First-principles data

When the gas-phase reaction Hhfac → CF3C(OH)CHCO + CF3 (Hhfac: hexafluoroacetylacetone (enol), hfac: hexafluoroacetylacetonate) is calculated with ωB97M-V//PBE0-D3(BJ) (remark: not checked against measurements), the reaction enthalpy at 298 K is 375.8 kJ/mol.
When S_O in baddeleyite-type HfO2 (most stable geometry for each charge state) is calculated with DFT-HSE06 (remark: not checked against measurements), the transition level above valence band (+2/0) is 2.04 eV, the pressure coefficient of the transition level's height above the valence band (+2/0) is -9 meV/GPa and the pressure coefficient of the transition level's depth below the conduction band (+2/0) is 9 meV/GPa.
When one Y atom on suspended single-layer 1H-WS2 with two adjacent S2 double vacancies, each an empty column is calculated with rev-vdW-DF2 on r²SCAN+rVV10 geometries (remark: the same calculation in r2SCAN+rVV10 missed its lab check), the energy relative to the free atom (at the transition state for passing through) is -1.49 eV and the energy relative to an adatom on the pristine sheet (at the transition state for passing through) is 0.43 eV.
We ran r²SCAN+rVV10 on a vacancy of oxygen at the 180-degree domain wall on (100) in polar orthorhombic (Pca21) ZrO2 (with the tetragonal pattern reversed and the polar layers in register, charge +2, defect at (0.25, 0.75, 0.25) of the non-polar parent's cell, 3-fold O site, one defect per 51 Å² of wall) (remark: not checked against measurements; uncorrected for its images' field, which can attract the wall) and found that its size of its energy difference between the two domains is 0.004 eV.
When gaseous InCl2(OPh) (name: dichloro(phenoxo)indium) is calculated with PBE0-D3(BJ)//ωB97X-D3(BJ) (remark: not checked against measurements), the vertical ionization energy is 8.38 eV, the adiabatic ionization energy is 7.84 eV, the vertical electron affinity is 1.16 eV, the adiabatic electron affinity is 2.53 eV and the anion vertical detachment energy is 3.45 eV.
When a free-standing (110) film of 12 cation layers cut from rock salt (Fm-3m) MgO (bare) is calculated with r²SCAN+rVV10 (remark: not checked against measurements), the surface stress along the cell's 2.96 Å edge (positive if tensile) is -4.77 N/m, the surface stress perpendicular to the cell's 2.96 Å edge (positive if tensile) is 6.93 N/m and the magnitude of the shear surface stress along the cell's 2.96 Å edge is 0.00 N/m.
We ran r²SCAN ΔSCF on r²SCAN+rVV10 geometries on a Hf atom (bonded to 4 O) of gaseous tetramethoxohafnium (Hf(OMe)4) (isolated gas-phase molecule) (remark: its lab check passed, but lacked some of these elements; less sure for a transition metal in a compound) and found that its core-level Hf 4f7/2 binding-energy shift (relative to Hf bonded to 4 Cl in gaseous HfCl4) is -2.74 eV, its initial-state part of the Hf 4f7/2 shift (relative to Hf bonded to 4 Cl in gaseous HfCl4) is -3.01 eV and its final-state (screening) part of the Hf 4f7/2 shift (relative to Hf bonded to 4 Cl in gaseous HfCl4) is 0.27 eV.
When the O–vacancy complex in W [Im-3m, #229] (oxygen uptake from H2O with H2 evolution, at a site bordered by 5 W, counting the cost of creating the vacancy) is calculated with DFT-r2SCAN (remark: not checked against measurements), the solution energy (without zero-point energy) is 3.61 eV and the solution energy (with zero-point energy) is 3.38 eV.
We ran ωB97M-V//r²SCAN+rVV10 on the reaction O-H* + Mo(PhEt)2 → O-Mo(PhEt)(PhEt·H)* (Mo(PhEt)2 = bis(ethylbenzene)molybdenum) at a full inhibitor layer of (dimethylamino)trimethylsilane (bound by SiMe3(NMe2) + H* → SiC3H9* + C2H7N; 2.8 per nm²), less one molecule per cell, on amorphous SiO2 with 4.1 OH per nm² (1.45 nm² cell) (remark: not checked against measurements; a spectator ligand has slipped on or left its metal; from a constrained structure, not a true saddle; one patch of a glass that a learned potential made; the slab has a lower form) and found that its transition-state energy (relative to the separated reactants) is 1.64 eV and its activation barrier (from the adsorbed state) is 2.63 eV.
We ran transition-state theory on optB88-vdW//r²SCAN+rVV10 on the reaction Ru(dmpd)2 → C14H21Ru* + H* (by C-H scission; Ru(dmpd)2 = bis(2,4-dimethylpentadienyl)ruthenium) at a full inhibitor layer of (dimethylamino)trimethylsilane (bound by SiMe3(NMe2) → SiC5H14N* + ½ H2; 1.9 per nm²), less one molecule per cell, on clean Ru(0001) (1.57 nm² surface unit cell, gas-phase pressure of 10 Pa) (remark: not checked against measurements; the inhibitors move aside, over an unknown barrier; with estimated vibrations) and found that its Arrhenius activation energy of the reaction from the adsorbed state (250 °C) is 0.09 eV, its log10 of the rate constant of the reaction from the adsorbed state in s⁻¹ (250 °C) is 12.2, its log10 of the reverse rate constant in s⁻¹ (250 °C) is 6.6 and its log10 of the reaction probability per collision (250 °C) is 0.0.
When the gas-phase ion-pair formation e⁻ + TiCl3(SMe) → TiCl2(SMe)⁺ (rearranged) + Cl⁻ + e⁻ is calculated with CCSD(T)//ωB97X-D3(BJ) (remark: not checked against measurements; some of this molecule's thresholds have a large triples correction), the thermochemical threshold energy at 0 K is 8.65 eV.
When perovskite SrTiO3 with 2 Nb for Ti and 1 Sr vacancy in 4 formula units (lowest arrangement found, stress-free, space group C2) is calculated with r²SCAN+rVV10 (remark: not checked against measurements), the largest displacement of O from its ideal site is 0.22 Å.